First-principles data

According to r²SCAN, CsBa2PtAg4 (R-3m) has a formation energy of -0.27 eV per atom. According to r²SCAN, MgScAlO4 (R3m) has a formation energy of -3.38 eV per atom.